Simulation summary

Task: estimate the PBE result for intermetallic CeNi4Cd [No. 216] (-1.5% strain applied along the [001] axis).
Answer: lowest optical phonon at the zone centre (negative if imaginary) 106.0 cm⁻¹

Task: estimate the MACE-MPA-0 (machine-learned potential) result for Eu2STe [No. 123].
Answer: lowest optical phonon at the zone centre (negative if imaginary) 37.44 cm⁻¹

Task: estimate the PBE result for In2AsSb [No. 115].
Answer: lowest optical phonon at the zone centre (negative if imaginary) 43.27 cm⁻¹

Q: What does LDA give for BaMg2Bi2 [P-3m1] (+1.2% uniaxial strain along [0001])?
A: The lowest optical phonon at the zone centre (negative if imaginary) is 51.98 cm⁻¹.